First-principles data

Within optB86b-vdW, orthorhombic Mg2LaPt [Cmcm, orthorhombic] is found to have a density of electronic states g(E) within roughly 0.2 eV on either side of the Fermi level of 0.573 states/eV per atom.

The (010) facet of orthorhombic Ag3SeF2 [Immm, orthorhombic] (d_slab = 5.2 Å) was studied in HSE, where its density of electronic states g(E) within roughly 0.2 eV on either side of the Fermi level equals 0.185 states/eV per atom.

Within r²SCAN+SOC, Li substituting for Au in Zr3Au [P4/mmm] (1 in 8) is found to have a density of electronic states g(E) within roughly 0.4 eV on either side of the Fermi level of 0.822 states/eV per atom.

The (100) facet of tetragonal SrMg2Rh2 [P4/mbm, tetragonal] (d_slab = 3.9 Å) was studied in HSE, where its calculated bandgap energy equals 0.0 eV.

Within GGA-PBEsol, monoclinic Ti3MnO8 [Cm, monoclinic] is found to have a heat of formation of -2.8 eV/atom.

Neutral antisite indium on the tungsten sublattice (In_W) in tetragonal Ti4WIn3 [P4/mmm, tetragonal] (32-atom simulation cell) was studied in HSE, where its density of electronic states g(E) within roughly 0.4 eV on either side of the Fermi level equals 0.481 states/eV per atom.

trigonal Cr3NbTi2N6 [P3m1, trigonal] was studied in r²SCAN, where its density of electronic states g(E) within roughly 0.4 eV on either side of the Fermi level equals 0.262 states/eV per atom, its spin polarization ratio near the Fermi energy equals -28.60 % and its maximum site-projected spin moment equals 2.532 μB.

Within r²SCAN, a neutral oxygen monovacancy (V_O) (site 2 of 4) in orthorhombic KSrNb2O6F [Immm, orthorhombic] (44-atom simulation cell) is found to have a mean outward relaxation of the nearest neighbours around the defect of 0.116 Å and a displacement d_max of the most displaced host atom of 0.162 Å.

Within HSE, cubic Mg2YAu [F-43m, cubic] is found to have a density of electronic states g(E) within roughly 0.4 eV on either side of the Fermi level of 0.396 states/eV per atom.

Within GGA-PBEsol, a neutral aluminum monovacancy (V_Al) in trigonal Mo2Al [P-3m1, trigonal] (27-atom simulation cell) is found to have a density of electronic states g(E) within roughly 0.4 eV on either side of the Fermi level of 0.543 states/eV per atom.

Within HSEsol, orthorhombic CdZn2Te3 [Cmc2_1, orthorhombic] is found to have a calculated minimum vertical band gap of 1.825 eV.

Ga2SiSe [I-42d] was studied in GGA-PBEsol, where its hole effective mass mh* harmonically averaged over directions equals 0.170 m_e, its arithmetic mean of the Voigt and Reuss shear moduli equals 34.38 GPa, its polycrystalline Young's modulus (Hill) equals 87.02 GPa, its C11 equals 92.19 GPa and its C12 equals 48.55 GPa.

Within GGA-PBEsol, a sheet of ordered In0.875Ga0.125Se0.625S0.375 (remark: doubtful) is found to have an ionization energy of 6.0 eV.

S substituting for N in HgCoC4N4Se4 [P1] (1 in 8) was studied in DD-r²SCANH, where its calculated largest gap near EF equals 2.120 eV, its calculated electronic gap between occupied and empty levels equals 2.120 eV, its total magnetization of the cell equals 5 μB and its maximum site-projected spin moment equals 2.581 μB.

Within HSE, a cadmium dopant on an indium site (Cd_In) in a sheet of In2Si2P3Br3 (25% Cd doping) is found to have a calculated electronic gap between occupied and empty levels of 0.000 eV.

Sn substituting for Fe in FeAl6 [Cmcm] (1 in 4) was studied in PET-OMat-S (machine-learned potential), where its substitutional energy equals 3.7 eV.

Mg7ScRh2Ag6 [I4mm] was studied in OFR2 (remark: doubtful: it includes the strain energy of another functional's geometry), where its ΔE_mix vs. P4/mmm Sc4RhAg3 and P4/mmm Mg4RhAg3 equals -28.18 meV atom⁻¹.

Within HSE, a neutral In vacancy (site 5 of 7) in In7N2P2Sb3 [R3m] (42-atom cell, from the pure elements) (remark: doubtful: it includes the strain energy of another functional's geometry) is found to have a formation enthalpy of 1.4 eV.

The (110) surface of Pd4Cu5 [I4/mmm] (11.3 Å film) was studied in r²SCAN, where its nearest-neighbor distance averaged over all atoms equals 2.590 Å, its geometric slab thickness excluding atomic radii equals 9.677 Å and its min. internuclear distance equals 2.569 Å.

Te substituting for S in Cu3AsS4 [P-43m] (1 in 16) was studied in DFT-LDA (remark: doubtful: it includes the strain energy of another functional's geometry), where its substitutional energy equals 1.1 eV.

Within vdW-DF3-opt2, a sulfur dopant on a bismuth site (S_Bi) in monoclinic Ba2ZnBi2 [C2/c, monoclinic] (on 1 of 12 sublattice sites) (remark: doubtful: it includes the strain energy of another functional's geometry) is found to have a substitutional energy of -1.2 eV.

Within r²SCAN, Mo substituting for Cr in NbCrPt6 [P4/mmm] (1 in 4) is found to have a substitutional energy of 1.0 eV.

Within GGA-PBEsol, a niobium dopant on an aluminum site (Nb_Al) in Heusler TiCo2Al [Fm-3m, cubic] (12.5% Nb doping) is found to have a density of electronic states g(E) within roughly 0.4 eV on either side of the Fermi level of 0.650 states/eV per atom, a spin polarization ratio near the Fermi energy of 31.69 %, a total magnetization of the cell of 9.698 μB and a maximum site-projected spin moment of 0.700 μB.

tetragonal ordered Hg0.5Zn0.5C2N2Se2 [I-4, tetragonal] was studied in r²SCAN-L, where its calculated largest gap near EF equals 2.446 eV and its calculated electronic gap between occupied and empty levels equals 2.446 eV.

Within mBEEF, a manganese dopant on a nickel site (Mn_Ni) in tetragonal ZrNi2Si2 [I4/mmm, tetragonal] (on 1 of 10 sublattice sites) (remark: doubtful: it includes the strain energy of another functional's geometry) is found to have a substitutional energy of 1.1 eV.

Within r²SCAN, Ni2InTe [Pbcm] is found to have a heat of formation of -0.2 eV/atom.

Within SOGGA, the (110) facet of cubic Nb3Cr [Fm-3m, cubic] (d_slab = 6.7 Å) is found to have a surface energy per unit area of 2.7 J/m^2.

The (110) facet of tetragonal ordered Ta0.5Nb0.5W [P4/mmm, tetragonal] (d_slab = 4.5 Å) was studied in r²SCAN (remark: doubtful), where its density of electronic states g(E) within roughly 0.2 eV on either side of the Fermi level equals 1.353 states/eV per atom.

The (001) facet of orthorhombic NbCo [Pnma, orthorhombic] (d_slab = 10.0 Å) was studied in HSE, where its density of electronic states g(E) within roughly 0.2 eV on either side of the Fermi level equals 0.494 states/eV per atom.

Within HSE, neutral antisite tungsten on the molybdenum sublattice (W_Mo) in tetragonal ordered Ta3W0.5Mo0.5 [I4/mmm, tetragonal] (32-atom simulation cell) is found to have a density of electronic states g(E) within roughly 0.4 eV on either side of the Fermi level of 0.893 states/eV per atom.

Within vdW-DF2, neutral interstitial helium (He_i) in cubic Cu6InO8Cl [Fm-3m, cubic] (32-atom simulation cell) is found to have a density of electronic states g(E) within roughly 0.4 eV on either side of the Fermi level of 0.464 states/eV per atom.

Within r²SCAN, the (10-10) facet of trigonal Pd2Te3 [P-3m1, trigonal] (d_slab = 7.1 Å) is found to have a surface energy per unit area of 0.3 J/m^2.